Simulation summary

At the HSE06+D3(BJ) level, Sn₂PtS₃Se₃ (P3m1) shows a calculated maximum bandgap in the neighbourhood of the Fermi energy of 0.818 eV and a calculated energy gap between occupied and unoccupied states of 0.818 eV.
According to GGA-PBEsol, a neutral vacant indium site in rock-salt InAs (Fm3̄m) (32-atom cell) has a density of electronic states g(E) within roughly 0.4 eV on either side of the Fermi level of 0.563 states/eV per atom.
According to r²SCAN, a (100)-oriented surface of Y₃Sc₇ (C2/m) (8.3 Å film) has a density of electronic states g(E) within roughly 0.2 eV on either side of the Fermi level of 2.012 states/eV per atom.
According to GGA-PBEsol, a neutral vacant nitrogen site (site 3 of 5) in Hf₃Nb₄C₂N₅ (Cm) (42-atom cell) has a density of electronic states g(E) within roughly 0.4 eV on either side of the Fermi level of 0.346 states/eV per atom.